Computed values

1. La,Ta-codoped polar orthorhombic Hf0.5Zr0.5O2 (Pca2₁) with 6.25% La and 6.25% Ta on the cation sites, (001) film, +2% epitaxial strain, one Hf14Zr14La2Ta2O64 SQS supercell: r²SCAN+rVV10 V per cation 35.11 Å^3, average anion off-centring along the polar direction, relative to the fluorite sites 0.248 Å, mean biaxial stress (tension positive) 7.4 GPa